Computed values

At the DFT-PBEsol level, AlAgSeS [No. 81] (2 + 2 superlattice) shows a mean electron mass of 0.16 m_e. According to DFT-PBE, Ga2ScAlAs4 [Pm] (1 + 1 superlattice) has a mean distance from Al to its 4 nearest neighbours of 2.501 Å and a mean distance from Sc to its 4 nearest neighbours of 2.607 Å. According to GFN1-xTB (tight binding), ordered Sn0.5Si0.25Ge0.25 [No. 13] (2 + 2 superlattice) has a volume of 27.6 Å³/atom. At the DFT-PBE level, PbSnBa2As2I2 [No. 25] (1 + 1 superlattice) shows a mean distance from Sn to its 2 nearest neighbours of 2.774 Å. At the DFT-PBEsol level, palladium nickel platinum germanide (Pd2NiPtGe4) [No. 6] (1 + 1 superlattice) shows a mean distance from Ni to its 6 nearest neighbours of 2.469 Å and a mean distance from Pt to its 6 nearest neighbours of 2.534 Å. According to EAM (force field), Co2NiPtCu4 intermetallic [No. 99] (1 + 1 superlattice) has a volume of 11.8 Å³/atom. At the DFT-PBEsol level, ordered NbMo1.5W1.5 [No. 166] (1 + 1 superlattice) shows a density of states within about 0.4 eV of the Fermi level of 0.475 states/eV per atom. According to DFT-r2SCAN, a two-dimensional crystal of tantalum sulfide (TaS2) (two layers, parallel, S over a deeper S) has a work function of 5.14 eV. According to DFT-PBEsol, a two-dimensional crystal of GeC (two layers, turned 180°, C over a hollow) has an electron affinity of 3.56 eV. At the HSE06@PBE level, a sheet of InS (two layers, turned 180°, S over In) shows a theoretical band gap of 2.12 eV. At the DFT-PBEsol level, AgCoEuBaAs2 [No. 25] (1 + 1 superlattice) shows a volume of 23.3 Å³/atom. At the DFT (LDA) level, ordered PtS0.75SeTe0.25 [No. 156] shows an energy of formation of -0.02 eV/atom. According to r2SCAN+D3(BJ), WSeS [No. 164] (2 + 2 superlattice) has a mean electron mass of 0.53 m_e. At the PBE+D3(BJ) level, a two-dimensional crystal of tin sulfide (SnS2) (two layers, parallel, S over a deeper S) shows an electron affinity of 5.23 eV. According to DFT-r2SCAN, BiSb [P2/m] (3 + 3 superlattice) has a theoretical band gap of 0.00 eV. According to DFT-PBE, a two-dimensional crystal of nickel bromide (NiBr2) has a net moment of 0.67 μB/atom. According to PET-OMat-S (machine-learned potential), Cs2IBr [Pmma] (2 + 2 superlattice) has a shear modulus (Hill average) of 5.85 GPa, a Young's modulus (Hill average) of 14.83 GPa, a Poisson's ratio (Hill average) of 0.267, a longitudinal speed of sound in a polycrystal of 2.096 km/s, a transverse speed of sound in a polycrystal of 1.182 km/s and an elastic Debye temperature of 108.6 K. At the HSE06@PBE level, a two-dimensional crystal of SnSb2Se2Te2 shows a theoretical band gap of 0.45 eV. According to PBE+D3(BJ), ordered Hf0.5Zr0.5NbS4 [No. 10] has a density of states within about 0.4 eV of the Fermi level of 0.386 states/eV per atom. According to DFT-r2SCAN, ordered ThNBr0.5Cl0.5 [No. 99] (1 + 1 superlattice) has a mean electron mass of 0.72 m_e. According to MACE-MPA-0 (machine-learned potential), ordered PbSe0.5S0.5 [No. 129] (4 + 4 superlattice) has a volume of 28.8 Å³/atom. At the DFT-r2SCAN level, YLaH2O4 [No. 6] (1 + 1 superlattice) shows a density of 5.012 g/cm³, a mean distance to the nearest neighbour of 1.642 Å, a lattice constant a of 4.372 Å, a lattice constant b of 3.775 Å, a lattice constant c of 6.209 Å and a β of the conventional cell of 108.2 °. According to DFT (LDA), Ti2FeNiSn2 intermetallic [No. 115] (1 + 1 superlattice) has a density of states within about 0.4 eV of the Fermi level of 0.999 states/eV per atom, a spin polarisation near the Fermi level of -30.11 % and a largest spin moment on one atom of 1.144 μB. According to DFT-PBE, ordered CoNiSi0.5Ge1.5 [No. 6] (1 + 1 superlattice) has a density of 7.623 g/cm³, a mean distance to the nearest neighbour of 2.325 Å, a lattice constant a of 5.328 Å, a lattice constant b of 3.315 Å, a lattice constant c of 5.935 Å and a β of the conventional cell of 90.11 °.